Calculated properties

We ran B1WC on Ni$_{2}$CaSr$_{7}$S$_{12}$ in R32 and found that its calculated band gap E$_{g}$ is 1.26 eV.
We ran r2SCAN meta-GGA on the (001) RuV$_{11}$ surface in Immm (18.7 Å thick) and found that its calculated band gap E$_{g}$ is 0.00 eV.
When Ni$_{2}$Y$_{7}$TeSe in Imm2 is calculated with AM05, the calculated band gap E$_{g}$ is 0.00 eV.
We ran GGA-PBEsol on the (110) TiNaCs$_{2}$Cl$_{6}$ surface in Fm$\bar{3}$m (10.9 Å thick) and found that its calculated band gap E$_{g}$ is 0.00 eV.
When KBr3 in P-1 is calculated with GGA-PBEsol, the calculated band gap E$_{g}$ is 1.55 eV.
We ran GGA-PBEsol on the (001) surface of Ag2TlAsS4 in I222 (12.1 Å film) and found that its calculated band gap E$_{g}$ is 0.82 eV.
We ran optB86b-vdW on Ga$_{2}$AlIr$_{3}$Sr$_{3}$Ba$_{3}$ in Cm and found that its calculated band gap E$_{g}$ is 0.00 eV.
When GdScO3 in P21/m is calculated with HSE12s, the calculated band gap E$_{g}$ is 5.58 eV.
When the (11$\bar{2}$0) TaHfCN surface in P3m1 (4.6 Å thick) is calculated with HSE06 hybrid DFT, the calculated band gap E$_{g}$ is 0.00 eV.
We ran r2SCAN meta-GGA on the (100) Pb$_{2}$AlTi$_{5}$ surface in I4/mcm (10.6 Å thick) and found that its calculated band gap E$_{g}$ is 0.00 eV.
When NiInSb in F$\bar{4}$3m is calculated with GGA-PBEsol, the calculated band gap E$_{g}$ is 0.00 eV.
We ran HSE06 hybrid DFT on the (010) surface of Ba6NO3F2 in C2/m (17.6 Å film) and found that its calculated band gap E$_{g}$ is 0.00 eV.
When the (110) AlCr surface in Imma (11.0 Å thick) is calculated with PBEsol+DMFT, the calculated band gap E$_{g}$ is 0.00 eV.
When the (010) Au$_{2}$RbPSe$_{4}$ surface in I222 (8.0 Å thick) is calculated with HSE06 hybrid DFT, the calculated band gap E$_{g}$ is 2.94 eV.
We ran HSE06 hybrid DFT on the (10$\bar{1}$0) Zn$_{2}$Ni$_{2}$Ge surface in P$\bar{3}$m1 (13.6 Å thick) and found that its calculated band gap E$_{g}$ is 0.00 eV.
When the (001) Rh$_{8}$Nb surface in I4/mmm (7.6 Å thick) is calculated with r2SCAN meta-GGA, the calculated band gap E$_{g}$ is 0.00 eV.
When an atomically thin sheet of SnTaS$_{4}$ in C2/m (3-layer stack) is calculated with r²SCAN+D3(BJ), the calculated band gap E$_{g}$ is 0.00 eV.
When Te in Pm$\bar{3}$m is calculated with HSE12s+SOC, the calculated band gap E$_{g}$ is 0.00 eV. In experiments on Te (hexagonal, P3121), the band gap is 0.32 eV (electrical conductivity).
When the (100) Zr$_{7}$Sc surface in Immm (7.8 Å thick) is calculated with HISS, the calculated band gap E$_{g}$ is 0.00 eV.
We ran PBEsol+DMFT on the (11$\bar{2}$0) CoAs$_{2}$O$_{6}$ surface in P$\bar{3}$1m (4.8 Å thick) (remark: not the ground state) and found that its calculated band gap E$_{g}$ is 2.66 eV.
We ran HSE06+D3(BJ) on a sheet of HfZrTaS6 in Cm (2 layers) and found that its calculated band gap E$_{g}$ is 0.00 eV.
When Hf4Ti2SiGe3 in Cm is calculated with r2SCAN meta-GGA, the calculated band gap E$_{g}$ is 0.00 eV.
When ZnBeTe$_{2}$ in Cm is calculated with DSH, the calculated band gap E$_{g}$ is 2.73 eV.
When the (010) CuGe$_{2}$As$_{3}$ surface in Cc (5.9 Å thick) is calculated with GGA-PBEsol, the calculated band gap E$_{g}$ is 0.00 eV.
We ran evGW0@r²SCAN on SrI$_{2}$ in R$\bar{3}$m and found that its calculated band gap E$_{g}$ is 6.22 eV.
We ran HSE12s on the (001) Pt$_{2}$Fe surface in I4/mmm (22.6 Å thick) and found that its calculated band gap E$_{g}$ is 0.00 eV.
We ran DFT-LDA on the (100) surface of KNa2P in Pmmn (14.7 Å film) (remark: doubtful: the gap is so narrow that the bands may be crossed or inverted) and found that its calculated band gap E$_{g}$ is 0.14 eV.
We ran r2SCAN meta-GGA on the (11$\bar{2}$0) ordered AlAs$_{0.5}$Sb$_{0.5}$ surface in P3m1 (6.3 Å thick) and found that its calculated band gap E$_{g}$ is 0.96 eV.
We ran r2SCAN meta-GGA on the (010) Cu$_{2}$BaP$_{4}$ surface in Fddd (7.5 Å thick) and found that its calculated band gap E$_{g}$ is 0.00 eV.
We ran HSE06 hybrid DFT on a (001) slab of Au$_{3}$Y$_{2}$La$_{3}$ (slab thickness of about 11 Å, indexed in the ordered cell, Y atoms nearest the surface replaced with Sc) and found that its calculated band gap E$_{g}$ is 0.00 eV.
We ran TASK on the (100) SrTeF$_{6}$ surface in C2/m (4.5 Å thick) and found that its calculated band gap E$_{g}$ is 5.09 eV.
When Pb$_{5}$Sn$_{3}$Ca$_{4}$Eu$_{2}$ in C2 is calculated with HSE06 hybrid DFT, the calculated band gap E$_{g}$ is 0.00 eV.